KAgCl3 [R-3c, no. 167]; r²SCAN+rVV10; mass density: 3.36 g cm⁻³; energy above the lowest-energy combination of other phases: -24 meV/atom; crystal binding energy relative to isolated atoms: 2.93 eV atom⁻¹; D(E_F): 0.25 per eV per atom
YF3 [P-3c1]; DFT-r2SCAN; mass density: 5.28 g cm⁻³; energy above the lowest-energy combination of other phases: 27 meV/atom; crystal binding energy relative to isolated atoms: 6.15 eV atom⁻¹; vs experimental value: YF3 (Pnma): cohesive energy = 6.14 eV per atom (heats of formation); YF3 (orthorhombic YF3 type, Pnma): density = 5.069 g/cm³ (X-ray density, X-ray diffraction)